{"formula": "cubic RuSi", "sg": "Pm-3m", "case": "unsupported (110) film with a thickness of 2.27 nm, made, 11 atomic layers, 300 K, current along [1-10]", "xc": "RPBE on rescaled r2SCAN geometries", "remark": "not checked against measurements", "ballistic conductance per width [G₀/nm]": 13.4, "ballistic conductance per cross-sectional area [×10¹⁵ S/m²]": 0.453, "ratio to the bulk's ballistic conductance per area": 1.03, "ratio to the bulk's conductivity (at the same constant relaxation time)": 0.803}
{"formula": "hexagonal Ru", "sg": "P6_3/mmc", "case": "unsupported (11-20) film with a thickness of 0.68 nm, made, 5 atomic layers, with 5 N atoms/nm² adsorbed in an ordered layer on the top face, 300 K, current along [1-100]", "xc": "RPBE on rescaled r2SCAN geometries", "remark": "not checked against measurements; functionals differ widely on its moments", "ballistic conductance per width (Fermi level shifted by -0.2 eV) [G₀/nm]": 6.31, "ballistic conductance per width (Fermi level shifted by -0.1 eV) [G₀/nm]": 6.08, "ballistic conductance per width (Fermi level shifted by +0.1 eV) [G₀/nm]": 6.30, "ballistic conductance per width (Fermi level shifted by +0.2 eV) [G₀/nm]": 6.49}
{"formula": "tetragonal AlTi", "sg": "P4/mmm", "case": "unsupported (111) film with a thickness of 2.31 nm, made, indices of the four-atom cell, 10 atomic layers, 300 K, current along [11-2]", "xc": "r2SCAN", "remark": "not checked against measurements; a lower magnetic state may have been missed; magnetic here, unlike the bulk, perhaps spuriously; functionals differ widely on its moments", "ballistic conductance per width (Fermi level shifted by -0.2 eV) [G₀/nm]": 13.5, "ballistic conductance per width (Fermi level shifted by -0.1 eV) [G₀/nm]": 14.1, "ballistic conductance per width (Fermi level shifted by +0.1 eV) [G₀/nm]": 14.5, "ballistic conductance per width (Fermi level shifted by +0.2 eV) [G₀/nm]": 14.6}
{"formula": "hexagonal Ti", "sg": "P6_3/mmc", "case": "unsupported (10-11) film with a thickness of 2.9 nm, made, 26 atomic layers, both faces Ti-terminated and cut 0.37 Å above the next layer, 300 K, current along [11-2-3]", "xc": "r2SCAN", "remark": "not checked against measurements; magnetic here, unlike the bulk, perhaps spuriously; functionals differ widely on its moments", "ballistic conductance per width [G₀/nm]": 16.1, "ballistic conductance per cross-sectional area [×10¹⁵ S/m²]": 0.430, "ratio to the bulk's ballistic conductance per area": 0.643, "ratio to the bulk's conductivity (at the same constant relaxation time)": 0.492, "share of the ballistic conductance in the majority spin channel [%]": 47}
{"formula": "cubic Mo", "sg": "Im-3m", "case": "unsupported (111) film with a thickness of 0.46 nm, made, 5 atomic layers, 300 K, current along [1-21]", "xc": "r2SCAN", "remark": "not checked against measurements; very sensitive to the Fermi level", "ballistic conductance per width (Fermi level shifted by +0.1 eV) [G₀/nm]": 1.06}
{"formula": "cubic Al3Sc", "sg": "Pm-3m", "case": "unsupported (110) film with a thickness of 1.3 nm, made, 9 atomic layers, both faces Al-terminated, with 4.2 N atoms/nm² adsorbed in an ordered layer on the top face, 300 K, current along [001]", "xc": "RPBE on rescaled r2SCAN geometries", "remark": "not checked against measurements", "ballistic conductance per width [G₀/nm]": 7.79, "ballistic conductance per cross-sectional area [×10¹⁵ S/m²]": 0.458, "ratio to the bulk's ballistic conductance per area": 0.799, "ratio to the bulk's conductivity (at the same constant relaxation time)": 0.511, "ratio to the clean film's ballistic conductance (along the same crystal direction)": 0.755}
{"formula": "cubic AlOs", "sg": "Pm-3m", "case": "unsupported (110) film with a thickness of 1.48 nm, made, 7 atomic layers, 300 K, current along [1-10]", "xc": "PBEsol on rescaled r2SCAN geometries", "remark": "not checked against measurements", "ballistic conductance per width (Fermi level shifted by -0.2 eV) [G₀/nm]": 19.2, "ballistic conductance per width (Fermi level shifted by -0.1 eV) [G₀/nm]": 18.4, "ballistic conductance per width (Fermi level shifted by +0.1 eV) [G₀/nm]": 17.7, "ballistic conductance per width (Fermi level shifted by +0.2 eV) [G₀/nm]": 16.3}
{"formula": "Ni", "sg": "Fm-3m", "case": "free-standing 0.8 nm thick (111) film, 4 atomic layers, 300 K, current along [1-21]", "xc": "PBEsol", "remark": "not checked against measurements", "ballistic conductance per width (Fermi level shifted by -0.2 eV) [G₀/nm]": 16.2, "ballistic conductance per width (Fermi level shifted by -0.1 eV) [G₀/nm]": 16.1, "ballistic conductance per width (Fermi level shifted by +0.1 eV) [G₀/nm]": 16.1, "ballistic conductance per width (Fermi level shifted by +0.2 eV) [G₀/nm]": 15.8}
{"formula": "WSi2", "sg": "I4/mmm", "case": "free-standing 3.12 nm thick (001) film, 24 atomic layers, both faces Si-terminated and cut 1.29 Å above the next W layer, 300 K, current along [110]", "xc": "RPBE on rescaled r2SCAN geometries", "remark": "not checked against measurements", "ballistic conductance per width [G₀/nm]": 8.29, "ballistic conductance per cross-sectional area [×10¹⁵ S/m²]": 0.204, "ratio to the bulk's ballistic conductance per area": 1.53, "ratio to the bulk's conductivity (at the same constant relaxation time)": 1.20}
{"formula": "cubic CoSi2", "sg": "Fm-3m", "case": "unsupported (110) film with a thickness of 1.13 nm, made, 6 atomic layers, with 5 N atoms/nm² adsorbed in an ordered layer on the top face, 300 K, current along [1-10]", "xc": "PBEsol on rescaled r2SCAN geometries", "remark": "not checked against measurements", "ballistic conductance per width (Fermi level shifted by -0.2 eV) [G₀/nm]": 8.32, "ballistic conductance per width (Fermi level shifted by -0.1 eV) [G₀/nm]": 7.62, "ballistic conductance per width (Fermi level shifted by +0.1 eV) [G₀/nm]": 7.44, "ballistic conductance per width (Fermi level shifted by +0.2 eV) [G₀/nm]": 7.86}
{"formula": "tetragonal Al3Ru2", "sg": "I4/mmm", "case": "unsupported (110) film with a thickness of 1.31 nm, made, 6 atomic layers, 300 K, current along [1-10]", "xc": "PBEsol + non-self-consistent spin-orbit coupling on rescaled r2SCAN geometries", "remark": "not checked against measurements", "ballistic conductance per width [G₀/nm]": 8.31, "ballistic conductance per cross-sectional area [×10¹⁵ S/m²]": 0.494, "ratio to the bulk's ballistic conductance per area": 0.967, "ratio to the bulk's conductivity (at the same constant relaxation time)": 0.555}
{"formula": "hexagonal Re", "sg": "P6_3/mmc", "case": "unsupported (10-11) film with a thickness of 1.05 nm, made, 10 atomic layers, both faces Re-terminated and cut 0.35 Å above the next layer, 300 K, current along [11-2-3]", "xc": "PBEsol + non-self-consistent spin-orbit coupling on rescaled r2SCAN geometries", "remark": "not checked against measurements", "ballistic conductance per width [G₀/nm]": 6.81, "ballistic conductance per cross-sectional area [×10¹⁵ S/m²]": 0.503, "ratio to the bulk's ballistic conductance per area": 0.510, "ratio to the bulk's conductivity (at the same constant relaxation time)": 0.200}
{"formula": "cubic OsSi", "sg": "Pm-3m", "case": "unsupported (111) film with a thickness of 0.42 nm, made, 5 atomic layers, both faces Si-terminated, 300 K, current along [10-1]", "xc": "r2SCAN", "remark": "not checked against measurements", "ballistic conductance per width [G₀/nm]": 4.79, "ballistic conductance per cross-sectional area [×10¹⁵ S/m²]": 0.875, "ratio to the bulk's ballistic conductance per area": 1.92, "ratio to the bulk's conductivity (at the same constant relaxation time)": 1.05}
{"formula": "cubic CoSi", "sg": "P2_13", "case": "unsupported (111) film with a thickness of 0.76 nm, made, 12 atomic layers, unlike faces with the top one Co-terminated and cut 0.71 Å above the next Si layer, with 3 H atoms/nm² adsorbed in an ordered layer on the top face, 300 K, current along [1-21]", "xc": "r2SCAN", "remark": "not checked against measurements; magnetic here, unlike the bulk, perhaps spuriously; functionals differ widely on its moments; very sensitive to the Fermi level", "ballistic conductance per width (Fermi level shifted by -0.2 eV) [G₀/nm]": 1.71, "ballistic conductance per width (Fermi level shifted by -0.1 eV) [G₀/nm]": 1.43, "ballistic conductance per width (Fermi level shifted by +0.1 eV) [G₀/nm]": 0.757, "ballistic conductance per width (Fermi level shifted by +0.2 eV) [G₀/nm]": 2.01}
{"formula": "orthorhombic Si2Ti", "sg": "Fddd", "case": "unsupported (001) film with a thickness of 2.98 nm, made, with a the shortest axis and c the longest, 14 atomic layers, with 5.1 N atoms/nm² adsorbed in an ordered layer on the top face, 300 K, current along [1-10]", "xc": "PBEsol on rescaled r2SCAN geometries", "remark": "not checked against measurements; functionals differ widely on its moments", "ballistic conductance per width [G₀/nm]": 18.3, "ballistic conductance per cross-sectional area [×10¹⁵ S/m²]": 0.477, "ratio to the bulk's ballistic conductance per area": 0.763, "ratio to the bulk's conductivity (at the same constant relaxation time)": 0.543, "ratio to the clean film's ballistic conductance (along the same crystal direction)": 1.01}
{"formula": "cubic W", "sg": "Im-3m", "case": "unsupported (110) film with a thickness of 1.12 nm, made, 5 atomic layers, with 7 F atoms/nm² adsorbed in an ordered layer on the top face, 300 K, current along [1-1-1]", "xc": "PBEsol on rescaled r2SCAN geometries", "remark": "not checked against measurements", "ballistic conductance per width [G₀/nm]": 14.3, "ballistic conductance per cross-sectional area [×10¹⁵ S/m²]": 0.989, "ratio to the bulk's ballistic conductance per area": 1.04, "ratio to the bulk's conductivity (at the same constant relaxation time)": 0.757, "ratio to the clean film's ballistic conductance (along the same crystal direction)": 0.807}